Simulation summary

At the ωB97M-V//r2SCAN+rVV10 level, the reaction O-H* + HfCl4 → O-HfCl3* + HCl at a full inhibitor layer of butyltrihydroxysilane (bound by Si(nBu)(OH)3 + OH* → SiC4H11O3* + H2O; 4.2 per nm²) on non-crystalline HfO₂ with 6.7 surface OH groups per square nanometer (1.19 nm² supercell) (remark: not checked against measurements; one patch of a glass that a learned potential made; other bonds change too; the reference layer relaxed to a lower form) shows a reaction energy (from the separated reactants to the separated products) of -0.07 eV.

At the transition-state theory on r2SCAN+rVV10 level, the reaction HfCl4 → HfCl3* + Cl* at a full inhibitor layer of FC6H4NH2 (bound by FC6H4NH2 → C6H5NF* + ½ H2; 5.4 per nm²), less one molecule per cell, on clean (111) surface of copper (A = 1.48 nm², P = 10 Pa) (remark: not checked against measurements; the inhibitors move aside, over an unknown barrier; the top may be a constrained point on the way into the layer; with estimated vibrations) shows a log10 of the prefactor of the reaction from the adsorbed state in s⁻¹ (250 °C) of 13.1 and a log10 of the rate constant of the reaction from the adsorbed state in s⁻¹ (250 °C) of 4.7.

According to transition-state theory on r2SCAN+rVV10, Mo(CO)6 adsorbed on a full inhibitor layer of CF3COOH (bound by CF3COOH → C2O2F3* + ½ H2; 5.6 per nm²), less one molecule per cell, on clean TiN(100) surface (1.78 nm² supercell) (remark: not checked against measurements; with estimated vibrations) has a Arrhenius activation energy of molecular desorption (250 °C) of 0.64 eV, a log10 of the prefactor of molecular desorption in s⁻¹ (250 °C) of 16.4, a log10 of the rate constant of molecular desorption in s⁻¹ (150 °C) of 8.8, a log10 of the rate constant of molecular desorption in s⁻¹ (250 °C) of 10.3 and a log10 of the rate constant of molecular desorption in s⁻¹ (350 °C) of 11.2.

According to transition-state theory on ωB97M-V//r2SCAN+rVV10, the reaction Ru(tmm)(CO)3 → Ru(tmm)(CO)2* + CO (Ru(tmm)(CO)3 = tricarbonyl(trimethylenemethane)ruthenium) at a full inhibitor layer of aniline (bound by aniline → aniline*; 0.9 per nm²) on amorphous Al2O3 with 7.2 F per nm² (1.11 nm² cell, gas at 10 Pa) (remark: not checked against measurements; an unconfirmed saddle; one patch of a glass that a learned potential made; the slab has a lower form; with estimated vibrations) has a Arrhenius activation energy of the reaction from the adsorbed state (250 °C) of 1.73 eV, a log10 of the rate constant of the reaction from the adsorbed state in s⁻¹ (250 °C) of -3.9, a log10 of the reverse rate constant in s⁻¹ (250 °C) of 9.1 and a log10 of the reaction probability per collision (250 °C) of -15.4.

At the transition-state theory on HSE06-D3(BJ)//r2SCAN+rVV10 level, H2 adsorbed on methylated amorphous SiO2 (a model of SiOCH), with 2.8 Si-CH3 and 1.4 OH per nm², carrying the product of O-H* + Mo(C6H6)2 → O-Mo(C6H6)(C6H6·H)* (A = 1.45 nm², P = 10 Pa) (remark: not checked against measurements; one patch of a glass that a learned potential made; the slab may have a lower form) shows a log10 of the equilibrium fractional coverage by the intact molecule, ignoring reactions (250 °C) of -7.4.

According to transition-state theory on rev-vdW-DF2//r2SCAN+rVV10, the reaction [C6H5N]H* + Hf(OtBu)4 → [C6H5N]Hf(OtBu)3* + tBuOH (Hf(OtBu)4 = tetrakis(tert-butoxo)hafnium) at a full inhibitor layer of aniline (bound by aniline → C6H6N* + ½ H2; 1.9 per nm²) on bare Ru(0001) (1.57 nm² cell, gas at 10 Pa) (remark: not checked against measurements; with estimated vibrations) has a log10 of the net rate per site in s⁻¹, ignoring competing reactions (150 °C) of -0.4, a log10 of the net rate per site in s⁻¹, ignoring competing reactions (250 °C) of -1.4 and a log10 of the net rate per site in s⁻¹, ignoring competing reactions (350 °C) of -2.0.

At the transition-state theory on r2SCAN+rVV10 level, the reaction [C6H5N]H* + Mo(NtBu)2(NMe2)2 → [C6H5N]Mo(NtBu)2(NMe2)* + HNMe2 (Mo(NtBu)2(NMe2)2 = bis(tert-butylimido)bis(dimethylamido)molybdenum) at a full inhibitor layer of aniline (bound by aniline → C6H6N* + ½ H2; 2.7 per nm²) on bare W(110) (1.48 nm² cell, gas at 10 Pa) (remark: not checked against measurements; from a constrained structure, not a true saddle; with estimated vibrations) shows a log10 of the net rate per site in s⁻¹, ignoring competing reactions (150 °C) of -8.2, a log10 of the net rate per site in s⁻¹, ignoring competing reactions (250 °C) of -7.9 and a log10 of the net rate per site in s⁻¹, ignoring competing reactions (350 °C) of -7.6.